When B1 MgO with 1 of its Mg atoms replaced by Hf and 1 Mg site left vacant, in 16 formula units (lowest-energy arrangement found, stress-free, space group I4/mmm, pseudocubic axes with a ≤ b ≤ c, single domain at 0 K, clamped strain) is calculated with r2SCAN+rVV10 with PBEsol's Born charges and ε∞ (remark: not checked against measurements; r2SCAN+rVV10 misses the rise in permittivity seen in real (Be,Mg)O films), the large-signal ε$_r$ (E ∥ c, ±1 MV/cm) is 11.3, the ΔP$_c$ at 1 MV/cm is 0.91 μC/cm² and the volumetric capacitive energy density at 1 MV cm⁻¹ along c is 0.45 J/cm³.

When the perovskite compound KNbO$_3$ ((110)-oriented film under -2% biaxial strain, space group Amm2, pseudocubic axes with a ≤ b, monodomain at 0 K and constant strain) is calculated with LDA (remark: the same calculation in r2SCAN+rVV10 missed its lab check; the cell is polar, so this may be a frozen ferroelectric's response), the through-thickness large-signal dielectric constant κ for a ±1 MV/cm field swing is 38.8, the P$_{ind}$ normal to the film (E = 1 MV/cm, stiffer sense) is 3.05 μC/cm² and the stored energy density U (E = 1 MV/cm, out of plane, stiffer polarity) is 1.46 J/cm³.

We ran r2SCAN+rVV10 with PBEsol's Born charges and ε∞ on perovskite CaTiO$_3$:La,Li (1 La_Ca + 1 Li_Ca per 8 f.u.) (lowest-energy configuration found, zero stress, space group Pm, pseudocubic axes a ≤ b ≤ c, single-domain response at 0 K and constant strain) (remark: this method missed its lab check; the perovskite cell's tilts and polarity may come from its cation order; seems to include a switch that may be irreversible; the cell is polar, so this may be a frozen ferroelectric's response; r2SCAN+rVV10 overestimates undoped CaTiO3's permittivity) and found that its effective k value along b over ±1 MV/cm is 161, its field-induced polarization at 1 MV/cm along the b axis, for the stiffer field polarity is 9.11 μC/cm², its stored energy density U under an electric field of 1 MV/cm in the less polarizable sense along b is 4.01 J/cm³, its induced dipole moment per unit volume at 1 MV/cm along the dielectrically softer sense of b is 19.23 μC/cm² and its stored energy density U under an electric field of 1 MV/cm in the more polarizable sense along b is 8.97 J/cm³.

We ran LDA on perovskite SrZrO$_3$:Zn,Nb (1 Zn_Zr + 2 Nb_Zr per 8 f.u.) (lowest-energy arrangement found, stress-free, space group P$\bar{1}$, pseudocubic axes with a ≤ b ≤ c, single domain at 0 K, clamped strain) (remark: not checked against measurements) and found that its effective k value along b over ±1 MV/cm is 43.0, its induced polarisation along the b axis at 1 MV/cm is 3.72 μC/cm² and its energy-storage density W at E = 1 MV/cm (E ∥ b) is 1.84 J/cm³.